* defect chalcopyrite ZnGa2Se4 (I-4), Zn vacancy, in the growth that favours it most: r2SCAN with HSE06 band edges defect formation energy ΔHD,q (q = +2, EF = EV) 1.29 eV, defect formation energy ΔHD,q (q = -1, EF = EV) 2.16 eV, defect formation energy ΔHD,q (q = -2, EF = EV) 3.26 eV
* (1 0 0) Sc3Zr2Co2 surface (C2/m, #12), top layer Sc, then Sc and Zr and, on the other side, top layer Sc, then Zr: r²SCAN mean specific surface energy 1.38 J/m², azimuthally averaged mean surface stress (tensile > 0) 0.9 N/m
* inverse spinel MgGa2O4 (Imma, #74), Li on the Mg site: r2SCAN with HSE06 band edges (remark: further charges may be stable) acceptor ionization energy (0/−) 1.55 eV, transition level ε(0/−) measured down from the CBM 3.00 eV
* Sc2(SO4)3 (R-3c), (0001) surface, ending in Sc over 3 O: r²SCAN surface energy 0.95 J/m²
* CaInI4 (C2/m, #12): r2SCAN+rVV10 Ca–I nearest-neighbor distance 3.10 angstrom, In–I nearest-neighbor distance 3.12 angstrom
* ZrRhSn (P-62c), (10-10) surface, ending in Zr over Zr and 2 Rh: r²SCAN surface energy 1.71 J/m²
* FeAl (P4/mmm), (100) surface, ending in half a plane of Fe over Al: r²SCAN shift of the outer Fe atoms toward the vacuum, relative to the slab midplane 0.05 angstrom
* Ba4AgAuO6 (Cmcm, #63), Au monovacancy, at the chemical potential limit most favorable to the defect: r2SCAN with HSE06 band edges defect formation energy ΔHD,q (q = +3, EF = EV) 2.37 eV, defect formation energy ΔHD,q (q = +2, EF = EV) 1.78 eV, defect formation energy ΔHD,q (q = +1, EF = EV) 2.07 eV, defect formation energy ΔHD,q (q = 0, EF = EV) 2.51 eV, defect formation energy ΔHD,q (q = -1, EF = EV) 3.47 eV, defect formation energy ΔHD,q (q = -2, EF = EV) 4.97 eV
* (1 1 0) AgAlTeS surface (Cc, #9), top layer Te, then Al, from the bulk band edges: r2SCAN+rVV10 electron affinity 3.84 eV
* (1 0 0) KSb4F13 surface (I-4, #82), top layer F, then Sb, F, F, F, F and F, from the bulk band edges: r²SCAN electron affinity 2.43 eV
* LaPdIn2 (Cmcm), (021) surface, ending in La over In: r²SCAN WF 3.41 eV
* monoclinic Ga2O3, defect pair of Be on the Ga site and a Ga monovacancy: HSE06 (remark: Be_Ga–v_Ga can rearrange into a lower defect) transition level ε(2−/3−) measured from the VBM 2.43 eV, transition level ε(2−/3−) measured down from the CBM 1.76 eV
* (1 1 1) ZrNi2 surface (Fd-3m, #227), top layer half a layer of Zr, then Ni and, on the other side, top layer half a layer of Zr, then 3 Ni: r²SCAN mean specific surface energy 2.11 J/m², azimuthally averaged mean surface stress (tensile > 0) 3.2 N/m
* (0 0 1) Y4MgV3O12 surface (P-1, #2), top layer 1.5 O (out of 2 O), then MgV and, on the other side, top layer 0.5 O (out of 2 O), then Y2O2, 2 O and 2 V: r2SCAN+U mean specific surface energy 1.65 J/m², occupied surface-state level above the bulk VBM 0.46 eV, azimuthally averaged mean surface stress (tensile > 0) 0.5 N/m
* (0 1 0) Sc5Al surface (Cmmm, #65), top layer Sc, then Sc and ScAl: r²SCAN local magnetic moment of the topmost Sc atoms 0.01 μB
* Sr6SnO8 (Fm-3m, #225), Sn interstitial: r2SCAN with HSE06 band edges (remark: further charges may be stable) transition level ε(4+/3+) measured from the VBM 1.61 eV, transition level ε(4+/3+) measured down from the CBM 2.36 eV, transition level ε(3+/2+) measured from the VBM 1.66 eV, transition level ε(3+/2+) measured down from the CBM 2.31 eV, transition level ε(2+/0) measured from the VBM 3.51 eV, transition level ε(2+/0) measured down from the CBM 0.46 eV
* ScInS2 (R-3m, #166), Pm on the In site: r2SCAN with HSE06 band edges (remark: further charges may be stable; 4f levels left out) transition level ε(2+/+) measured from the VBM 0.82 eV, transition level ε(2+/+) measured down from the CBM 0.01 eV, transition level ε(+/0) measured from the VBM 0.83 eV, donor ionization energy (+/0) 0.00 eV
* (11-20) LiNbO3-type ZnTiO3 surface, top layer 2 O, then O, from the bulk band edges: r²SCAN electron affinity 4.07 eV
* Ba4MgSi2N6 (Fddd, #70), N monovacancy, Wyckoff site 32h, x = 0.09, y = 0.37, z = 0.44: r2SCAN with HSE06 band edges (remark: further charges may be stable) unpaired-spin count for q = +3 0.00, unpaired-spin count for q = +2 1, unpaired-spin count for q = +1 0.00
* (10-11) LaPd5 surface (P6/mmm, #191), top layer LaPd2, then Pd and, on the other side, top layer Pd, then Pd and Pd: r²SCAN mean specific surface energy 1.51 J/m², azimuthally averaged mean surface stress (tensile > 0) 1.3 N/m
* BaS (Pm-3m), (211) surface, ending in half a plane of BaS over BaS, from the bulk band edges: HSE06 electron affinity 2.01 eV [observed: BaS (cubic, Fm-3m): electron affinity 0.84 eV (800 K)]
* Ca2Sb2O7 (Imma, #74), H interstitial: HSE06 (remark: further charges may be stable) transition level ε(+/0) measured from the VBM 3.76 eV, donor ionization energy (+/0) 0.02 eV
* (0 0 1) CsAgO surface (I4/mmm, #139), top layer CsAgO, then CsAgO, from the bulk band edges: HSE06 electron affinity 1.70 eV
* (0 0 1) Eu2SiN3 surface (Cmce, #64), top layer N, then Eu: r²SCAN mean in-plane tensile surface stress 1.7 N/m
* Ti3VC2 (Imma), (010) surface, ending in Ti over TiVC2: r²SCAN surface energy 2.60 J/m²
* Ca5Si2O8(CO3) (P21/c, #14), Li on the Ca site, 4e site (0.33, 0.01, 0.13): r2SCAN with HSE06 band edges (remark: further charges may be stable) unpaired-spin count for q = 0 1, unpaired-spin count for q = -1 0.00
* Cu2ZnSnSe3S (P1, #1), Eu on the Cu site, 1a (0.3, 0.76, 0.53), allowed μi giving the lowest defect ΔHf: r2SCAN with HSE06 band edges (remark: further charges may be stable) defect formation energy ΔHD,q (q = +1, EF = EV) 1.44 eV
* BaMgF4 (Cmc21, #36), Mg interstitial: DD-RSH-CAM (remark: further charges may be stable) transition level ε(2+/0) measured from the VBM 11.20 eV, transition level ε(2+/0) measured down from the CBM 2.03 eV
* (1 1 0) Nb5Mn4P4 surface (I4/m, #87), top layer half a layer of Nb, then Nb and P: r²SCAN WF 3.49 eV
* (1 1 0) double perovskite Ba2MnWO6 surface, top layer 2 O, then Ba2MnWO2, from the bulk band edges: r2SCAN+U ionisation energy 5.19 eV
* (1 0 0) SrFe3(P2O7)2 surface (P21/c, #14), top layer half a layer of FeO2, then O: r2SCAN+U shift of the outer O atoms toward the vacuum, relative to the slab midplane 0.38 angstrom, shift of the outer Fe atoms toward the vacuum, relative to the slab midplane -0.34 angstrom
* diamond cubic Si, defect pair of a substitutional B dopant and a substitutional Se dopant: HSE06 E_bind for Fermi energy at the valence band edge (> 0 is attractive) 0.72 eV, E_bind for Fermi energy at mid-gap (> 0 is attractive) 0.68 eV, E_bind for Fermi energy at the conduction band edge (> 0 is attractive) 0.14 eV, E_bind for neutral defects (> 0 is attractive) 1.28 eV